Computed values

According to DFT (r2SCAN), a neutral Cd vacancy (V_Cd) in CdO7P2Rb2 (space group No. 14) (Cd-rich conditions) has an unrelaxed defect formation energy of 7.14 eV and a change in total magnetic moment of 2 μB.
According to r²SCAN+rVV10 with HSE06 band edges, a Sn-on-In substitution (Sn_In) in In2MoO10Te2 (space group No. 14) (reduced coordinates (0.18, 0.74, 0.13), position 4e) has an unpaired electron count at charge +1 of 0.00, an unpaired electron count at charge 0 of 1 and an unpaired electron count at charge -1 of 0.00.